First-principles data

Within r2SCAN + transition-state theory with r2SCAN vibrations, the Ta vacancy defect on the CuAl2-type Ta2Si(101) surface terminated by both Si and Ta atoms (bulk-truncated surface, most stable termination) (remark: this method missed its lab check on pure metals' adatoms; uses lower magnetic states in which it wasn't relaxed; this ideal face wouldn't be stable in equilibrium) is found to have a log10 D_defect (cm²/s) at 300 °C, ∥ [-1-11] of -24.5.
the fourth transition state in the aqueous cleavage of the Si-N bond of Si(OH)2F-NHSiH3 (a cluster model of silicon nitride) by F⁻ (3 further explicit waters, etchant at 1 mol/L, associative path; at this point: Si-N breaks) was studied in ωB97M-V/SMD//B3LYP-D4, where its WBI of the Si–N bond to the leaving group equals 0.23, its IAO charge on the central Si atom equals 1.93 e and its charge of the departing N atom in the intrinsic atomic orbital basis equals -0.97 e.
A Ga atom (neighbours O at 1.83, 1.85 and 1.92 Å; nearest metal Zn at 2.64 Å; 2.44 Å from the defect) with the most spin in its sphere at an O vacancy holding one H (charge 0; as H on metal; the missing O was bonded to 2 Ga and 2 Zn; nearest metals Zn at 1.9 Å, Zn at 2.0 Å, Ga at 2.4 Å, Ga at 2.4 Å and Zn at 3.1 Å) in Ga-Zn-O in the amorphous phase (Ga:Zn at. ratio 1:1) was studied in LAK on r2SCAN geometries (remark: not checked against measurements; a learned potential made the glass; the isotropic part lacks core polarization; this form is never the stable one in HSE06), where its ⁶⁹Ga Fermi-contact hyperfine constant equals 1964 MHz, its smallest-magnitude ⁶⁹Ga A-tensor principal value equals 1894 MHz, its principal value of A(⁶⁹Ga) with the second-largest magnitude equals 1897 MHz and its gallium-69 principal hyperfine parameter A of largest magnitude equals 2102 MHz.
Within a mean-field microkinetic model on optB88-vdW//rev-vdW-DF2 (worse than guessing on published processes), thermal ALD of Ru on Ru(10-15) from Ru(acac)3, then NH3 (doses: 10 Pa for 2 s then 100 Pa for 10 s, with 5 s purges, acac: acetylacetonate) (remark: this model missed its lab check; every site acts as a step edge in the model; the precursor already loosens a ligand as it lands; the model has no sink for the precursor's carbon, so any that stays limits growth; no growth of Ru, with solid C favoured; that may be false, as this functional puts deposition too far uphill) is found to have a net Ru atom uptake per ALD cycle at 100 °C of 0.00 atoms/nm², a net Ru atom uptake per ALD cycle at 200 °C of 0.00 atoms/nm², a net Ru atom uptake per ALD cycle at 300 °C of 0.00 atoms/nm² and a net Ru atom uptake per ALD cycle at 400 °C of 0.047 atoms/nm².
A Si dangling bond (backed by three Si, a centre of the Pb family) near the interface of SiO2 on Si0.75Ge0.25(110) strained to Si (0.9 Å into the Si0.75Ge0.25 from interface 1, total charge 0, reaction: Si• + H2O → Si-OH + H) was studied in HISS (remark: one path at one site in one model; the bonds that change differ from those named; the released atom ends up bonded, not free; not checked against measurements), where its transition-state energy relative to the isolated neutral dangling bond and gas-phase H2O equals 1.06 eV and its energy of the reaction-path end point relative to the neutral dangling bond and H2O at infinite separation equals 0.10 eV.
Within RPBE//rev-vdW-DF2, the elementary step CH2NH* + * → CHNH* + H* on Mo(321) (remark: not checked against measurements) is found to have a reaction energy at infinite separation of the adsorbed species of -0.42 eV.
Y substituting for Hf paired with an O vacancy at the 180° domain wall on (110) in polar orthorhombic (Pca2₁) Hf0.5Zr0.5O2 (flipped tetragonal pattern, in-register polar layers, cation layers alternate along c, pair at (0, 0, 0) and (0.25, -0.25, -0.25) of nonpolar parent cell, total charge +1, O site CN 3, DW area 74 Å²/pair) was studied in HSE06 on r2SCAN+rVV10 geometries (remark: not checked against measurements; the defect changes its form as the wall passes; a layer can be half reversed, so the wall's places are only nominal; the wall slides freely from some places; the wall is held partway through a step, so it depends on the defects' spacing; uncorrected for its images' field, which can attract the wall), where its energy of attraction between the defect and the domain wall (negative if they repel) equals 0.743 eV.
Within HSE, polar orthorhombic (Pca21) ZrO2 with Ga on 6.25% of the cation sites and Nb on 6.25% of the cation sites (stress-free, one quasi-random Zr28Ga2Nb2O64 cell, single domain, axis 1 the long one and 3 along the polarization as counted from fluorite) (remark: not checked against measurements) is found to have an elastic stiffness C44 of 80 GPa, an elastic stiffness C55 of 61 GPa and an elastic stiffness C66 of 102 GPa.
a coherent epitaxial Ag film on Hf(0001) was studied in RPBE (remark: the same calculation in r2SCAN+rVV10 missed its lab check on wetting; the slab's magnetism may be an artefact), where its energy change per atom on transferring metal from its unstrained bulk to monolayer 1 (negative when it wets) equals -0.55 eV, its energy cost per atom of growing monolayer 2 from strain-free bulk metal equals 0.09 eV, its energy cost per atom of growing monolayer 3 from strain-free bulk metal equals 0.13 eV, its Δγ for the first monolayer, bulk-metal reference equals -0.98 J/m2, its Eb per atom at 1 ML vs. free atoms (positive = bound) equals 2.57 eV and its energy per atom to bury the first monolayer beneath the top substrate layer equals 1.02 eV.
The Pt_i defect in alpha-quartz silica (P3221, no. 154) was studied in G₀W₀@r2SCAN + r2SCAN relaxation energies (remark: a lower state may be missing; spin-orbit coupling matters here, and is left out; less sure for a partly filled d or f shell; the host's gap may be too narrow; not converged with the cell's size; not checked against measurements), where its (+1/0) defect level above the top of the valence band equals 4.50 eV and its (0/−2) defect level above the top of the valence band equals 7.40 eV.
Within r2SCAN molecular dynamics, one impact of a neutral 4 eV Xe atom on bare Pt(111) (incident at 45° from the normal, on a line that passes 1.37 Å from Pt at the top and 0.74 Å from Pt at the top, slab at 0 K, depths below the host's highest atom, negative above it) (remark: one trajectory, not a mean) is found to have a depth of the impinging particle after 142.3 fs of simulation time of -2.14 Å, a depth of the impinging particle after 172.3 fs of simulation time of -2.18 Å, a depth of the impinging particle after 244.3 fs of simulation time of -2.87 Å, a depth of the impinging particle after 280.3 fs of simulation time of -3.27 Å, a depth of the impinging particle after 316.3 fs of simulation time of -3.67 Å and a depth of the impinging particle after 388.3 fs of simulation time of -4.45 Å.
Within ωB97M-V/SMD//B3LYP-D4, the aqueous cleavage of the Si-F bond of SiF3-F by HO2⁻ (keeping its O-O bond) (3 further explicit waters, etchant at 1 mol/L, associative path) (remark: this method missed its lab check; no saddle was found, so a constrained structure stands in for it) is found to have an activation free energy from the separated reactants to the first transition state (Si–O bond formation) at 25 °C of 19.2 kJ/mol.
Within r²SCAN, an O dangling bond (backed by one Si) near the interface of SiO2 on the polar faces of 4H-SiC (3.3 Å into the amorphous SiO2 from interface 1, the Si face, (0001), of 4H-SiC against SiO2, total charge 0, reaction: O-H → bare O + H on a nearby anion) (remark: one path at one site in one model; the products have a lower arrangement; only H's modes are counted, with one too many at the saddle; not checked against measurements) is found to have a ZPE correction to the forward barrier (H) of -0.069 eV, a forward-barrier shift from zero-point motion with deuterium of -0.049 eV, a ZPVE correction to the reverse reaction barrier with H of -0.075 eV, a ZPE correction to the reverse activation energy (D) of -0.053 eV, a ΔZPE of reaction for H of 0.006 eV and a reaction ZPE change, products minus reactants, with D of 0.004 eV.
Within HSE06//r2SCAN+rVV10, the removal of one surface atom as SiO(g) on 4H-SiC(0001), with one H on each top Si atom, after adsorbing 12.2 O per nm² (0.98 nm² cell) (remark: not checked against measurements; a rebuilt layer, which a real surface needn't reach; an upper bound; on the hexagonally stacked one of this polytype's two terraces) is found to have a removal energy at the easiest site found, with any ligands taken from the surface of 11.30 eV.
Within LAK on r2SCAN geometries, an O atom (bonded to 1 In and 2 Zn; to 2 In and 2 Zn without the defect; 1.88 Å from the defect) at interstitial H (charge -1; as a hydroxyl; nearest metals Zn at 2.5 Å, In at 2.5 Å, In at 2.5 Å, In at 2.7 Å and Zn at 2.9 Å) in amorphous InGaZnO_x (In/Ga/Zn molar ratio 4/2/3) (remark: such values missed their lab check; a learned potential made the glass; it may ionize in a larger cell; metals trap two of the electrons, and in HSE06 such forms are almost never as stable as charge +1) is found to have a C_Q (e²qQ/h) of ¹⁷O of -1.89 MHz.
Within RPBE//rev-vdW-DF2, adsorbed CH3CH2CH on Si-terminated tetragonal MoSi2(112) (remark: the same calculation in rev-vdW-DF2 missed its lab check) is found to have a formation energy w.r.t. CH4(g) + H2(g) of 2.63 eV.
boron-doped AlN, hexagonal BN-like polymorph with planarity enforced, 16.7% cation-site doping (epitaxially strained to the (0001) plane of the wurtzite phase at -2% biaxial strain, single Al40B8N48 SQS) was studied in GGA-PBEsol (remark: not checked against measurements), where its a-axis length equals 2.964 Å and its lattice parameter c equals 5.064 Å.
Within r2SCAN+rVV10, pyridine adsorbed on bare InP(110) (not dissociated, surface concentration 0.68E14 cm-2) is found to have a shortest bond length between an N atom of the adsorbate and an In atom of the surface of 2.31 Å.
Within harmonic transition-state theory on optB88-vdW//rev-vdW-DF2, Ta(NH)F3* → TaF3* + NH* on the N-terminated ε-TaN(10-11) surface (remark: the same calculation in rev-vdW-DF2 missed its lab check on barriers; the saddle has no imaginary mode on a rigid slab) is found to have a 200 °C forward rate constant, log10(k/s⁻¹) of 5.7, a 300 °C forward rate constant, log10(k/s⁻¹) of 7.0, a 400 °C forward rate constant, log10(k/s⁻¹) of 7.8 and a log10 of the reverse rate constant in s⁻¹ at 300 °C, per site at unit coverages of 8.1.
Within LAK on r2SCAN geometries, a Ga atom (neighbours O at 1.85, 1.85, 1.86, 1.89 and 2.29 Å; nearest metal Ga at 3.00 Å; 3.01 Å from the defect) at interstitial H (charge 0; as H on metal; nearest metals Ga at 2.0 Å, Ga at 2.4 Å, Ga at 2.9 Å, Ga at 3.0 Å and Ga at 3.0 Å) in Ga-Zn-O in the amorphous phase (Ga:Zn at. ratio 5:1) (remark: a learned potential made the glass; this form is never the stable one in HSE06) is found to have a s-orbital spin population in the atom's PAW sphere of -0.001 electrons, a p-projected spin density integrated over the atomic PAW sphere of -0.001 electrons and a d-orbital spin population in the atom's PAW sphere of 0.001 electrons.
Within scalar-relativistic LDA, an isolated pair of neutral He and Kr atoms (lowest electronic state found, head-on collision, by centre-of-mass energy) (remark: the same calculation in r2SCAN missed its lab check on noble gases' repulsion below 80 eV) is found to have a distance of closest approach at 1 eV of 1.932 Å, a distance of closest approach at 3 eV of 1.639 Å, a distance of closest approach at 10 eV of 1.283 Å, a distance of closest approach at 30 eV of 0.936 Å, a distance of closest approach at 100 eV of 0.629 Å and a distance of closest approach at 300 eV of 0.4188 Å.
the reaction Ni(Cp)* → Ni(cyclo[CCHCHCHCH])* + H* on Ni-terminated δ-Ni2Si(100) (axes b < a < c) was studied in optB88-vdW//rev-vdW-DF2 (remark: the same calculation in rev-vdW-DF2 missed its lab check), where its activation barrier relative to the adsorbed reactant equals 0.96 eV.
Within ωB97M-V//PBE0-D3(BJ), gaseous Ru(dmp)2 (dmp: 3-dimethylaminopropyl) is found to have a triplet energy relative to the singlet state of 38.2 kJ/mol.
Within B3LYP-D4/C-PCM, the aqueous cleavage of the Zr-O bond of ZrF3-OZr(OH)3 (a cluster model of ZrO2) by water (3 further explicit waters, in pure water, hydrolysis) (remark: this method missed its lab check; the metal has fewer neighbors than in many solids, so may react far more easily than its film; the metal may hold too few waters; ωB97M-V's barriers on metals are below measured ones; forms with a further bridge, which can be much lower, were left out) is found to have a ΔG(lower → upper point) at T = 25 °C using the barrier-determining pair from ωB97M-V of 54.1 kJ/mol.